First-principles data

crystal & symmetry & system & method & CBM depth below vacuum [eV] \\
\hline
InGaAlAs$_{3}$ & Cm, monoclinic & (010) face, 8.3 Å slab & PBEsol & 3.92 \\
ScCu$_{3}$In$_{2}$O$_{6}$ & C2/m, monoclinic & (010) face, 4.9 Å slab & PBE+U & 3.78 \\
boron nitride (BN) & - & freestanding sheet, at an in-plane biaxial strain of +1.6% & HSE06@PBE & 1.00 \\
tetradymite (Bi$_{2}$Te$_{2}$S) & R$\bar{3}$m, rhombohedral & freestanding sheet, 1-layer slab & HSEsol & 4.53 \\